Calculated properties

Crystal & Space group & Method & Result \\
\hline
NiRu & Pmmn, No. 59 & DFT-r2SCAN & volume per atom 12.1 Å³ per atom \\
VO(SO$_{4}$)·6H$_{2}$O & P$\bar{1}$, No. 2 & r2SCAN+U+rVV10 & C$_{45}$ 1.1 GPa; C$_{46}$ 1.0 GPa; C$_{56}$ 1.5 GPa \\
Y3MgAgAu2Cd2 & Amm2 & DFT-r2SCAN & N(E$_{F}$) with SOC 0.63 per eV per atom \\
RbNp2F11 & Ibam & DFT-r2SCAN & splitting between the top valence band and the next same-spin band 0.00 eV \\